Simulation summary

HSE06 on r2SCAN geometries predicts that a Ga atom (bonded to 4 O; to 5 O without the defect; 3.85 Å from the defect) at interstitial H (charge +1; as a hydroxyl; nearest metals Ga at 2.3 Å, Ga at 2.4 Å, Ga at 2.6 Å, Zn at 2.7 Å and In at 2.7 Å) in In-Ga-Zn oxide (amorphous, 2:2:1 metal atomic ratio) (remark: such values missed their lab check; a learned potential made the glass; the sign means little, as η is near 1) has a ⁷¹Ga quadrupolar coupling constant C_Q of 15.1 MHz.